Crystal & Space group & Case & Functional & Remark & Result \\
\hline
AgPtMo$_6$ & Pm$\bar{3}$ & - & HSE12s & - & density of states within about 0.4 eV of the Fermi level 0.771 states/eV per atom \\
AlTi$_3$C & Pm$\bar{3}$m & - & AM05 & - & density of states within about 0.4 eV of the Fermi level 0.678 states/eV per atom \\
Ni$_3$RhRu$_4$ & Imm2 & - & GGA-PBEsol & - & density of states within about 0.4 eV of the Fermi level 1.335 states/eV per atom \\
nickel monosilicide & Pmmn & - & HSE12s & - & density of states within about 0.4 eV of the Fermi level 0.202 states/eV per atom \\
Nb$_2$Ta$_4$HfC$_7$ & C2/m & neutral Ta on the Nb site, periodic cell with 28 atoms & GGA-PBEsol & - & density of states within about 0.4 eV of the Fermi level 0.307 states/eV per atom \\
A15 V3Sn & Pm-3n & Ti substituting for Sn, 25% Ti & r²SCAN & - & density of states within about 0.4 eV of the Fermi level 1.161 states/eV per atom \\
VKS$_2$O$_8$ & C2/m & neutral vacant O site (site 1 of 3), periodic cell with 36 atoms & GGA-PBEsol & - & density of states within about 0.4 eV of the Fermi level 0.249 states/eV per atom; spin polarisation near the Fermi level 100 %; net spin moment of the cell 6 μB; largest spin moment on one atom 1.742 μB \\
CuSc$_2$Mg$_2$ & I4/mmm & neutral vacant Mg site, periodic cell with 25 atoms & GGA-PBEsol & doubtful: the average over energy may be far from the value at the Fermi level itself, and can even change the other way & density of states within about 0.4 eV of the Fermi level 0.959 states/eV per atom \\
Al$_2$Pd$_2$Ti$_3$ & R$\bar{3}$m & neutral Al on the Ti site (next to 6 Al, 4 Pd and 4 Ti), periodic cell with 28 atoms & optB88-vdW & - & density of states within about 0.4 eV of the Fermi level 0.866 states/eV per atom; spin polarisation near the Fermi level 5.00 %; net spin moment of the cell 6.455 μB; largest spin moment on one atom 1.190 μB \\
Al$_2$YLa & P4/mmm & Pb at the Al position, substituted fraction x = 1/16 & HSE & - & density of states within about 0.4 eV of the Fermi level 0.372 states/eV per atom \\
CaCu2GaGe & Imm2 & neutral Ge-on-Cu antisite (5-fold site), 25-atom cell & r²SCAN+SOC & - & density of states within about 0.4 eV of the Fermi level 0.312 states/eV per atom \\
TiInO$_2$ & C2/m & - & HSE & - & density of states within about 0.4 eV of the Fermi level 0.437 states/eV per atom \\
D022 vanadium trialuminide & - & Pd at the Al position (site 1 of 2), substituted fraction x = 1/27 & r²SCAN & - & density of states within about 0.4 eV of the Fermi level 0.431 states/eV per atom \\
BiSc$_7$Te$_2$Se$_2$ & P1 & small pair separation & r²SCAN & - & density of states within about 0.4 eV of the Fermi level 0.807 states/eV per atom \\
Y$_2$MnIr$_4$Si$_3$ & P$\bar{4}$m2, no. 115 & neutral Ir vacancy (site 1 of 3), 30 atoms/cell & GGA-PBEsol & not the ground state & density of states within about 0.4 eV of the Fermi level 0.646 states/eV per atom; spin polarisation near the Fermi level -5.76 %; net spin moment of the cell 5.336 μB; largest spin moment on one atom 2.067 μB \\
Sc7BCl12 & R-3 & Ti substituting for Sc (next to 6 Cl), 1 in 14 & GGA-PBEsol & - & density of states within about 0.4 eV of the Fermi level 0.423 states/eV per atom; spin polarisation near the Fermi level 7.26 %; net spin moment of the cell 1.256 μB; largest spin moment on one atom 1.371 μB \\
InPdPt & C2/m & neutral vacant Pt site (next to 6 In, 4 Pd and 2 Pt), periodic cell with 36 atoms & vdW-DF & - & density of states within about 0.4 eV of the Fermi level 0.368 states/eV per atom \\
Sc$_2$TeSe & P$\bar{6}$m2 & neutral vacant Sc site, periodic cell with 36 atoms & MS0 & - & density of states within about 0.4 eV of the Fermi level 0.604 states/eV per atom \\
Mg2ZrPt9 & P4/mmm & - & LDA & - & density of states within about 0.4 eV of the Fermi level 0.699 states/eV per atom \\
In$_2$CoZr$_6$ & P$\bar{6}$2m & - & MS2 & - & density of states within about 0.4 eV of the Fermi level 1.122 states/eV per atom \\
Ni3B & Cmcm & Co substituting for Ni (14-fold site), 1 in 18 & HSE & - & density of states within about 0.4 eV of the Fermi level 0.381 states/eV per atom; spin polarisation near the Fermi level -4.78 %; net spin moment of the cell 2.505 μB; largest spin moment on one atom 1.915 μB \\
CuSc$_4$C$_2$Sb & P$\bar{6}$m2 & - & mBEEF & - & density of states within about 0.4 eV of the Fermi level 0.471 states/eV per atom \\
BiAuSbF$_{12}$ & P1 & - & r²SCAN+D3(BJ) & - & density of states within about 0.4 eV of the Fermi level 0.170 states/eV per atom \\
RuRh2Co2Al5 & P2/m & - & v2-sregTM & - & density of states within about 0.4 eV of the Fermi level 0.257 states/eV per atom \\
BiY$_2$O$_2$ & I4/mmm & Re at the Y position, substituted fraction x = 1/10 & r²SCAN & - & density of states within about 0.4 eV of the Fermi level 0.195 states/eV per atom; spin polarisation near the Fermi level -15.54 %; net spin moment of the cell 1.05 μB \\
Ru$_2$Mo$_2$CN & Pm & neutral vacant Mo site (next to 2 C and 1 N), periodic cell with 36 atoms & HSE & - & density of states within about 0.4 eV of the Fermi level 0.430 states/eV per atom \\
Zr$_6$C$_5$ & C2/m & B at the C position (site 1 of 3), substituted fraction x = 1/15 & r²SCAN+SOC & - & density of states within about 0.4 eV of the Fermi level 0.256 states/eV per atom \\
Ti$_3$Zr$_2$HfN$_6$ & P2/m & C at the N position (next to 4 Ti and 2 Zr), substituted fraction x = 1/12 & HSE & - & density of states within about 0.4 eV of the Fermi level 0.308 states/eV per atom \\
Pt$_4$TiSe$_{10}$ & P$\bar{3}$m1 & Al at the Pt position (site 1 of 2), substituted fraction x = 1/12 & r²SCAN+D3(BJ) & - & density of states within about 0.4 eV of the Fermi level 0.230 states/eV per atom \\
Ga$_3$Ni$_9$B$_2$C & P$\bar{3}$m1 & - & r²SCAN+rVV10 & - & density of states within about 0.4 eV of the Fermi level 0.525 states/eV per atom \\
Pd$_5$PtAs & P4/mmm & Ga at the As position, substituted fraction x = 1/4 & HSE & - & density of states within about 0.4 eV of the Fermi level 0.423 states/eV per atom \\
Ni$_2$PtMo & I4/mmm & neutral vacant Ni site, periodic cell with 32 atoms & optB88-vdW & - & density of states within about 0.4 eV of the Fermi level 0.874 states/eV per atom \\